First-principles data

1. TaAs (I41md), free-standing 1.24 nm diameter [100] nanowire, 24 atoms per repeat, as Ta12As12: RPBE on rescaled r2SCAN geometries (remark: partly reconstructed from the ideal cut) minimum local magnetic moment (negative if antiparallel to the largest) -0.01 Bohr magnetons, summed site magnetic moments Σm_i per 24-atom cell 0.60 Bohr magnetons